{"formula": "Mo(110) with one threefold-site O atom per two top-layer Mo atoms (2×1 periodicity)", "case": "surface Mo atom (bonded to O and 10 Mo, and to F of the adsorbate; 1.1 Å below the adsorbate-free surface's top heavy atom) beside intact adsorbed HF, surface coverage 0.89 nm⁻²", "xc": "r²SCAN ΔSCF on r²SCAN+rVV10 geometries", "remark": "its lab check passed, but had no case like this; at best metastable, as a reacted form is lower", "binding energy of the Mo 3d5/2 photoemission line (zero at the Fermi level, calibrated using one measured line) [eV]": 228.07, "Mo 3d5/2 relative binding energy (substrate line set to zero) [eV]": 0.18, "Mo 3d5/2 initial-state shift vs. the substrate line [eV]": 0.33, "final-state contribution to the Mo 3d5/2 core-level shift relative to the substrate peak [eV]": -0.15}